First-principles data

HSE06 run on alpha-Al₂O₃, Y(Al)–C(Al) complex, charge +2, spin 1/2, about C1 symmetry, nucleus: Al with 6 O at 1.82 to 2.00 Å, 1.82 Å from the atom with the most spin (remark: the isotropic part lacks core polarization) finished: principal ²⁷Al hyperfine value (smallest in size) = -27.3 MHz, principal ²⁷Al hyperfine value (middle in size) = -31.7 MHz, principal ²⁷Al hyperfine value (largest in size) = -32.6 MHz